Computed values

NiMnSeTe (space group P3m1)
functional: WC
theoretical bandgap energy: 0.00 eV

tetragonal hafnium(IV) oxide, (001) biaxial strain, ε∥ = +3%, ε⊥ = 0
functional: rSCAN
theoretical bandgap energy: 4.74 eV
experiment: unstrained HfO2 (monoclinic, P21/c): band gap = 5.8 eV

CdMg2Ge3O6 (space group Cm)
functional: r2SCAN meta-GGA
theoretical bandgap energy: 1.83 eV

tetragonal rutile vanadium(IV) oxide, in the unit cell of TiO2
functional: PBEsol+U
theoretical bandgap energy: 0.79 eV
experiment: unstrained VO2 (monoclinic M1, P21/c): band gap = 0.7 eV (approximate, insulating phase below 68 C)

Al4Br7 (space group R-3m)
functional: MS2
theoretical bandgap energy: 2.73 eV

fergusonite YNbO4 (space group C2/c), -1.6% uniaxial strain along [100]
functional: DFT (PBEsol)
theoretical bandgap energy: 3.49 eV
experiment: unstrained YNbO4 (C2/c): band gap = 4.1 eV

ε-bismuth sesquioxide, (100) biaxial strain, ε = +0.5%
functional: PBE+D3
theoretical bandgap energy: 2.28 eV
experiment: Bi2O3 (phase not stated): band gap = 2.8 eV (n-type)

WC-type zirconium monotelluride
functional: DFT-LDA
theoretical bandgap energy: 0.00 eV